With r2SCAN+rVV10, we obtain for the reaction Ti-O + NH3 → Ti-NH2 + H-O of one molecule with one Ti-O bond in SrTiO₃ with an amorphous structure (at one 1.98 Å bond picked for a low transition state and for a low product, with the attacked Ti bonded to 5 O, and the leaving O to 3 Ti and 1 Sr at angles of 96°, 107° and 156° to the bond) (remark: not checked against measurements; a learned potential made the glass; other bonds change too; the search is unsure in glasses with a metal) a pre-reactive complex energy relative to the separated reactants (free molecule and empty glass) of -0.05 eV.
With rev-vdW-DF2 on r2SCAN+rVV10 geometries, we obtain for the reaction Ge-Ge + HCl → Ge-Cl + H-Ge of one molecule with one Ge-Ge bond in amorphous GeSe (at one 2.5 Å bond picked as typical, with the attacked Ge bonded to 3 Se and 1 Ge, and the leaving Ge to 4 Ge at angles of 82°, 107° and 112° to the bond) (remark: not checked against measurements; a learned potential made the glass) a pre-reactive complex energy relative to the separated reactants (free molecule and empty glass) of 0.59 eV.
With r2SCAN+rVV10, we obtain for the reaction Si-H + HBr → Si-Br + H2 of one molecule with one Si-H bond in H₁₂Si₁₀₈ model of a-Si:H with 10% H (bond length 1.5 Å (site chosen for a low product energy), attacked Si bonded to 1 H and 3 Si, leaving H bonded to 1 Si) (remark: not checked against measurements; a learned potential made the glass; some cells of the glass have a lower form) a pre-reactive complex energy relative to the separated reactants (free molecule and empty glass) of 0.28 eV.
Calculations on the reaction As-Se + HF → As-F + H-Se of one molecule with one As-Se bond in As₂Se₃ with an amorphous structure (for one representative 2.4 Å As–Se bond, attacked As coordinated by 3 Se, leaving Se by 2 As, As–Se–As angle 106°) with rev-vdW-DF2 on r2SCAN+rVV10 geometries (remark: not checked against measurements; a learned potential made the glass) yield a pre-reactive complex energy relative to the separated reactants (free molecule and empty glass) of -0.26 eV.